We ran r²SCAN+rVV10 on CdSnAs2(110) with a Pt(111) overlayer and found that its shortest distance across is 2.34 Å and its interface dipole is 1.33 eV.

We ran r²SCAN+rVV10 on hexagonal Si3N4(10-10) with a NbIr3(100) overlayer and found that its shortest distance across is 2.10 Å and its interface dipole is -0.259 eV.

When MgO(100) with a TaNi2(001) overlayer is calculated with r²SCAN+rVV10, the shortest distance across is 2.10 Å and the interface dipole is 2.38 eV.

When AgGaS2(101) with a PtSn(10-10) overlayer is calculated with r²SCAN+rVV10, the shortest distance across is 2.52 Å and the interface dipole is -0.614 eV.

When SiC2N4(100) with a VTc(100) overlayer is calculated with r²SCAN+rVV10, the shortest distance across is 1.95 Å and the interface dipole is -2.07 eV.

When Pm-3m NiAl(110) on Pmn21 Cu2HgSiS4(010) is calculated with r²SCAN+rVV10, the shortest distance across is 2.26 Å and the interface dipole is 0.131 eV.

We ran r²SCAN+rVV10 on ScAlN2(010) [wurtzite (10-10)] with a Sc3InN(100) overlayer and found that its shortest distance across is 2.13 Å and its interface dipole is 1.73 eV.

We ran r²SCAN+rVV10 on Fm-3m YSe(100) on P-3m1 CaCd2P2(10-11) and found that its shortest distance across is 2.82 Å and its interface dipole is -0.132 eV.

When R-3m Bi(0001) on Pm-3m TlBr(110) is calculated with r²SCAN+rVV10, the shortest distance across is 3.41 Å and the interface dipole is -0.0962 eV.

When Sr2SnS4(010) with a Ta2Si(101) overlayer is calculated with r²SCAN+rVV10, the shortest distance across is 2.22 Å and the interface dipole is 1.12 eV.

When InGaSb2(001) [zincblende (100)] with a Fe(100) overlayer is calculated with r²SCAN+rVV10, the shortest distance across is 2.48 Å and the interface dipole is -0.582 eV.

We ran r²SCAN+rVV10 on BaHCl(001) with a Bi(01-15) overlayer and found that its shortest distance across is 3.54 Å and its interface dipole is -0.0511 eV.

When SiO2(110) [I-42d] with a NdGa2(0001) overlayer is calculated with r²SCAN+rVV10, the shortest distance across is 2.36 Å.

We ran r²SCAN+rVV10 on Pm-3m NiAl(110) on P63mc BeO(10-10) and found that its shortest distance across is 2.16 Å and its interface dipole is 0.966 eV.

We ran r²SCAN+rVV10 on InSbS3(001) with a Ga(100) overlayer and found that its shortest distance across is 2.47 Å and its interface dipole is 0.169 eV.

We ran r²SCAN+rVV10 on GeS(001) with a V3Sn(100) overlayer and found that its shortest distance across is 2.26 Å and its interface dipole is -0.920 eV.

When SrTe(100) with a ScRh3(100) overlayer is calculated with r²SCAN+rVV10, the shortest distance across is 2.67 Å and the interface dipole is 1.86 eV.

When I4/m Hf5Te4(110) on Pmc21 AlGaN2(100) [wurtzite (11-20)] is calculated with r²SCAN+rVV10, the shortest distance across is 2.07 Å and the interface dipole is -0.706 eV.

When TiP2S6(110) with a TaMoN(001) overlayer is calculated with r²SCAN+rVV10, the shortest distance across is 2.57 Å and the interface dipole is -2.53 eV.

We ran r²SCAN+rVV10 on ScAlN2(110) [wurtzite (10-10)] with a HfC(100) overlayer, coincidence cell 2 and found that its shortest distance across is 2.17 Å and its interface dipole is 0.844 eV.

We ran r²SCAN+rVV10 on RbCaF3(110) with a ZrN(100) overlayer, coincidence cell 4 and found that its shortest distance across is 2.15 Å and its interface dipole is 0.491 eV.

We ran r²SCAN+rVV10 on I4/m Nb5Se4(110) on R3m Sb2TeSe2(0001) and found that its shortest distance across is 3.04 Å and its interface dipole is -0.376 eV.

We ran r²SCAN+rVV10 on Y6WO12(10-11) with a TiAl(101) overlayer and found that its shortest distance across is 1.81 Å and its interface dipole is 1.30 eV.

We ran r²SCAN+rVV10 on ZnSe(100) with a cubic C(100) overlayer and found that its shortest distance across is 1.91 Å.

We ran r²SCAN+rVV10 on Pm-3m HoHg(100) on Fm-3m BaTe(100) and found that its shortest distance across is 3.13 Å and its interface dipole is 0.766 eV.

We ran r²SCAN+rVV10 on RuSi(110) with a ZrAl3(001) overlayer and found that its shortest distance across is 2.41 Å and its interface dipole is -1.01 eV.

When PbS(110) with a Fe2B(101) overlayer is calculated with r²SCAN+rVV10, the shortest distance across is 1.98 Å and the interface dipole is 0.275 eV.

When Mg3Nb6O11(0001) with a WTe2(001) overlayer is calculated with r²SCAN+rVV10, the shortest distance across is 2.73 Å and the interface dipole is 1.28 eV.

When SnS(100) with a TiSe2(0001) overlayer is calculated with r²SCAN+rVV10, the shortest distance across is 3.29 Å and the interface dipole is 0.854 eV.

We ran r²SCAN+rVV10 on AgAuF4(100) with a cubic C(100) overlayer and found that its shortest distance across is 1.36 Å.

We ran r²SCAN+rVV10 on RbSmO2(10-14) with a Ti2AlC(0001) overlayer, coincidence cell 2 and found that its shortest distance across is 2.04 Å and its interface dipole is 4.14 eV.

When CaHCl(001) with a Cu(100) overlayer is calculated with r²SCAN+rVV10, the shortest distance across is 2.68 Å and the interface dipole is 0.875 eV.